Calculated properties

## α-MgSO4, holes in the valence band
HSE06 + SOC results
thermopower at 900 K for a doping level of 1e+18 cm⁻³: 818 uV/K
thermopower at 900 K for a doping level of 1e+19 cm⁻³: 619 uV/K
thermopower at 900 K for a doping level of 1e+20 cm⁻³: 422 uV/K
thermopower at 900 K for a doping level of 1e+21 cm⁻³: 227 uV/K

## orthorhombic AgBi2RuO8 (Cmmm), 600 K
DFT-r2SCAN results
third-order anharmonic force in classically sampled thermal configurations as a percent of the harmonic force: 25
% of heat-carrying phonon scattering from 4ph processes: 15
percentage of κ_lat carried by phonon coherences: 13

## perovskite TlCoF3
r2SCAN+U results
nearest-neighbour bond length d(Co–F): 2.07 Å
nearest-neighbour bond length d(Tl–F): 2.92 Å

## tetragonal Co8Al (I4/mmm)
DFT-r2SCAN results
wavenumber shift per unit pressure of the highest-lying mode: 2.8 cm-1/GPa
−∂ln ν/∂ln V for the topmost phonon mode: 1.64
minimum phonon Gruneisen parameter with a low-frequency cutoff of 50 cm-1: 1.28
bulk modulus B: 196 GPa